Calculated properties

amorphous gallium-zinc oxide (5:1 Ga:Zn), Zn atom (bonded to 4 O at 1.92 to 2.08 Å), defect-free, quenched sample 7 | HSE06 on r2SCAN geometries (remark: such values missed their lab check; a learned potential made the glass) | QCC C_Q for Zn-67 -14.1 MHz
amorphous In-Ga-Zn-O (In:Ga:Zn = 1:4:1), Zn atom (bonded to 4 O; 3.25 Å from the defect) at interstitial H (charge +1; as a hydroxyl; nearest metals Ga at 2.4 Å, Ga at 2.4 Å, Ga at 2.7 Å, In at 3.1 Å and Ga at 3.1 Å) | HSE06 on r2SCAN geometries (remark: such values missed their lab check; a learned potential made the glass) | QCC C_Q for Zn-67 20.9 MHz
amorphous indium-zinc oxide (1:5 In:Zn), Zn atom (bonded to 4 O; 3.73 Å from the defect) at interstitial H (charge -1; as H on metal; nearest metals Zn at 1.6 Å, Zn at 1.8 Å, Zn at 2.2 Å, Zn at 3.3 Å and Zn at 3.3 Å) | LAK on r2SCAN geometries (remark: such values missed their lab check; a learned potential made the glass; usually not the lowest form at this charge; includes a lasting rearrangement of the glass; the sign means little, as η is near 1) | QCC C_Q for Zn-67 -18.4 MHz
amorphous gallium-zinc oxide (1:5 Ga:Zn), Zn atom (bonded to 4 O; 3.62 Å from the defect) at interstitial H (charge -1; as a hydroxyl; nearest metals Zn at 2.3 Å, Zn at 2.4 Å, Zn at 2.6 Å, Ga at 2.6 Å and Zn at 2.6 Å) | r2SCAN meta-GGA (remark: such values missed their lab check; a learned potential made the glass; metals trap two of the electrons, and in HSE06 such forms are almost never as stable as charge +1; includes a lasting rearrangement of the glass) | QCC C_Q for Zn-67 22.4 MHz | electric-field-gradient (EFG) asymmetry η 0.46
amorphous indium-zinc oxide (1:1 In:Zn), Zn atom (bonded to 4 O; 3.82 Å from the defect) at an O vacancy (charge 0; the missing O was bonded to 4 In; nearest metals In at 1.4 Å, In at 2.0 Å, In at 2.4 Å, In at 2.5 Å and Zn at 3.3 Å) | HSE06 on r2SCAN geometries (remark: such values missed their lab check; a learned potential made the glass) | QCC C_Q for Zn-67 -18.3 MHz
amorphous In-Ga-Zn-O (In:Ga:Zn = 5:1:6), Zn atom (bonded to 5 O; 3.57 Å from the defect) at an O vacancy holding two H (charge 0; as two H on metals; the missing O was bonded to 4 Zn; nearest metals Zn at 1.9 Å, Zn at 1.9 Å, Zn at 1.9 Å, Zn at 2.2 Å and Ga at 3.5 Å) | LAK on r2SCAN geometries (remark: such values missed their lab check; a learned potential made the glass) | QCC C_Q for Zn-67 -25.1 MHz
amorphous InGaZnO4 (cooled at 270 K/ps), Zn atom (bonded to 4 O; 2.93 Å from the defect) at an O vacancy with one H 4.6 Å away (charge +1; as H on metal; the missing O was bonded to 1 In and 3 Zn; the metals nearest to the vacant site are Zn at 1.9 Å, Zn at 2.3 Å, In at 2.6 Å, Zn at 2.9 Å and Ga at 3.2 Å) | r2SCAN meta-GGA (remark: such values missed their lab check; a learned potential made the glass; includes a lasting rearrangement of the glass; the sign means little, as η is near 1) | QCC C_Q for Zn-67 24.0 MHz | electric-field-gradient (EFG) asymmetry η 0.91
amorphous Ga-Zn oxide (Ga:Zn = 1:1), Zn atom (bonded to 4 O at 1.93 to 2.03 Å) (the lower in coupling of 2 such), defect-free, quenched sample 4 | r2SCAN meta-GGA (remark: such values missed their lab check; a learned potential made the glass; the sign means little, as η is near 1) | QCC C_Q for Zn-67 15.6 MHz | electric-field-gradient (EFG) asymmetry η 0.91
amorphous In-Ga-Zn-O (In:Ga:Zn = 2:1:1), Zn atom (bonded to 4 O; 3.88 Å from the defect) at an O vacancy with one H 2.1 Å away (charge -1; as H on metal; the missing O was bonded to 2 In and 1 Ga; the metals nearest to the vacant site are Ga at 1.5 Å, In at 1.7 Å, In at 2.3 Å, Ga at 3.8 Å and In at 3.9 Å) | LAK on r2SCAN geometries (remark: such values missed their lab check; a learned potential made the glass; metals trap two of the electrons, and in HSE06 such forms are almost never as stable as charge +1) | QCC C_Q for Zn-67 15.3 MHz
amorphous In-Ga-Zn-O (In:Ga:Zn = 3:1:1), Zn atom (bonded to 4 O; 3.91 Å from the defect) at an O vacancy (charge 0; the missing O was bonded to 3 In and 1 Zn; nearest metals In at 2.0 Å, In at 2.1 Å, Zn at 2.5 Å, In at 2.7 Å and Zn at 2.9 Å) | HSE06 on r2SCAN geometries (remark: such values missed their lab check; a learned potential made the glass; it may ionize in a larger cell) | QCC C_Q for Zn-67 15.7 MHz
amorphous In-Zn oxide (In:Zn = 1:2), Zn atom (bonded to 4 O at 1.94 to 2.05 Å), defect-free, quenched sample 4 | r2SCAN meta-GGA (remark: such values missed their lab check; a learned potential made the glass) | QCC C_Q for Zn-67 13.2 MHz | electric-field-gradient (EFG) asymmetry η 0.66
amorphous In-Ga-Zn-O (In:Ga:Zn = 4:1:1), Zn atom (neighbours O at 1.92, 2.06 and 2.13 Å; H at 1.56 Å; nearest metal Ga at 2.93 Å; 1.56 Å from the defect) at interstitial H (charge -1; as H on metal; nearest metals Zn at 1.6 Å, In at 2.4 Å, Ga at 2.9 Å, In at 3.0 Å and In at 3.0 Å) | r2SCAN meta-GGA (remark: such values missed their lab check; a learned potential made the glass; usually not the lowest form at this charge) | QCC C_Q for Zn-67 -38.9 MHz | electric-field-gradient (EFG) asymmetry η 0.42
amorphous Ga-Zn oxide (Ga:Zn = 1:2), Zn atom (bonded to 4 O; 2.61 Å from the defect) at interstitial H (charge +1; as a hydroxyl; nearest metals Zn at 2.5 Å, Ga at 2.5 Å, Zn at 2.6 Å, Zn at 2.9 Å and Zn at 3.1 Å) | HSE06 on r2SCAN geometries (remark: such values missed their lab check; a learned potential made the glass) | QCC C_Q for Zn-67 -32.8 MHz
amorphous In-Ga-Zn oxide (In:Ga:Zn = 2:1:3), Zn atom (bonded to 4 O at 1.90 to 2.06 Å) (the higher in coupling of 2 such), defect-free, quenched sample 5 | r2SCAN meta-GGA (remark: such values missed their lab check; a learned potential made the glass) | QCC C_Q for Zn-67 30.4 MHz | electric-field-gradient (EFG) asymmetry η 0.80
amorphous In-Ga-Zn-O (In:Ga:Zn = 3:2:1), Zn atom (bonded to 4 O at 1.88 to 2.16 Å), defect-free, quenched sample 4 | r2SCAN meta-GGA (remark: such values missed their lab check; a learned potential made the glass) | QCC C_Q for Zn-67 30.9 MHz | electric-field-gradient (EFG) asymmetry η 0.53
amorphous In-Zn oxide (In:Zn = 2:1), Zn atom (neighbours O at 1.91, 1.92 and 2.02 Å; H at 1.74 Å; nearest metal In at 3.12 Å; 1.74 Å from the defect) at an O vacancy with one H 3.8 Å away (charge -1; as H on metal; the missing O was bonded to 3 In and 1 Zn; the metals nearest to the vacant site are Zn at 1.8 Å, In at 1.8 Å, In at 2.2 Å, Zn at 2.9 Å and In at 3.2 Å) | LAK on r2SCAN geometries (remark: such values missed their lab check; a learned potential made the glass; it may ionize in a larger cell; metals trap two of the electrons, and in HSE06 such forms are almost never as stable as charge +1) | QCC C_Q for Zn-67 -20.1 MHz | electric-field-gradient (EFG) asymmetry η 0.67
amorphous In-Zn oxide (In:Zn = 1:3), Zn atom (bonded to 4 O; 2.97 Å from the defect) at an O vacancy (charge +2; the missing O was bonded to 2 In and 1 Zn; nearest metals In at 2.4 Å, In at 2.4 Å, Zn at 2.7 Å, Zn at 3.0 Å and Zn at 3.4 Å) | HSE06 on r2SCAN geometries (remark: such values missed their lab check; a learned potential made the glass) | QCC C_Q for Zn-67 46.7 MHz
amorphous gallium-zinc oxide (2:1 Ga:Zn), Zn atom (bonded to 4 O; 3.82 Å from the defect) at interstitial H (charge -1; as H on metal; nearest metals Ga at 1.6 Å, Ga at 2.0 Å, Ga at 2.5 Å, Ga at 3.1 Å and Zn at 3.4 Å) | HSE06 on r2SCAN geometries (remark: such values missed their lab check; a learned potential made the glass; usually not the lowest form at this charge) | QCC C_Q for Zn-67 -13.8 MHz
amorphous In-Ga-Zn-O (In:Ga:Zn = 1:2:1), Zn atom (bonded to 4 O; 2.90 Å from the defect) at interstitial H (charge -1; as H on metal; nearest metals Ga at 1.6 Å, Zn at 2.6 Å, Ga at 2.8 Å, Zn at 2.9 Å and In at 3.0 Å) | LAK on r2SCAN geometries (remark: such values missed their lab check; a learned potential made the glass; usually not the lowest form at this charge; includes a lasting rearrangement of the glass) | QCC C_Q for Zn-67 12.4 MHz
amorphous In-Ga-Zn-O (In:Ga:Zn = 1:1:4), Zn atom (bonded to 4 O; 3.82 Å from the defect) at interstitial H (charge -1; as a hydroxyl; nearest metals Zn at 2.5 Å, Zn at 2.7 Å, Zn at 2.8 Å, Zn at 2.8 Å and Ga at 3.0 Å) | HSE06 on r2SCAN geometries (remark: such values missed their lab check; a learned potential made the glass; metals trap two of the electrons, and in HSE06 such forms are almost never as stable as charge +1) | QCC C_Q for Zn-67 16.7 MHz
amorphous In-Ga-Zn-O (In:Ga:Zn = 2:1:2), Zn atom (bonded to 4 O; 3.85 Å from the defect) at an O vacancy holding one H (charge +1; as H on metal; the missing O was bonded to 2 In and 1 Zn; nearest metals In at 2.0 Å, Zn at 2.1 Å, In at 2.1 Å, Zn at 2.9 Å and Ga at 3.6 Å) | r2SCAN meta-GGA (remark: such values missed their lab check; a learned potential made the glass) | QCC C_Q for Zn-67 -18.3 MHz | electric-field-gradient (EFG) asymmetry η 0.40
amorphous In-Ga-Zn-O (In:Ga:Zn = 3:1:2), Zn atom (bonded to 4 O; to 5 O without the defect; 2.66 Å from the defect) at an O vacancy with one H 4.0 Å away (charge -1; as H on metal; the missing O was bonded to 2 In and 2 Zn; the metals nearest to the vacant site are In at 1.3 Å, In at 1.7 Å, In at 2.8 Å, Zn at 3.8 Å and Ga at 3.8 Å) | r2SCAN meta-GGA (remark: such values missed their lab check; a learned potential made the glass; metals trap two of the electrons, and in HSE06 such forms are almost never as stable as charge +1) | QCC C_Q for Zn-67 -14.5 MHz | electric-field-gradient (EFG) asymmetry η 0.26
amorphous In-Ga-Zn-O (In:Ga:Zn = 1:3:2), Zn atom (bonded to 5 O; 2.81 Å from the defect) at interstitial H (charge -1; as a hydroxyl; nearest metals Zn at 2.4 Å, Ga at 2.4 Å, In at 2.7 Å, Zn at 2.8 Å and Zn at 2.8 Å) | LAK on r2SCAN geometries (remark: such values missed their lab check; a learned potential made the glass; metals trap two of the electrons, and in HSE06 such forms are almost never as stable as charge +1) | QCC C_Q for Zn-67 -21.5 MHz
amorphous In-Zn oxide (In:Zn = 5:1), Zn atom (bonded to 5 O; 3.97 Å from the defect) at interstitial H (charge +1; as a hydroxyl; nearest metals Zn at 2.3 Å, Zn at 2.3 Å, In at 2.5 Å, In at 2.6 Å and In at 2.7 Å) | LAK on r2SCAN geometries (remark: such values missed their lab check; a learned potential made the glass) | QCC C_Q for Zn-67 -20.9 MHz